LDA run on tetragonal CaCs2F2H2 in I4/mmm, no. 139 (remark: doubtful: it includes the strain energy of another functional's geometry) finished: E_f = -1.99 eV atom⁻¹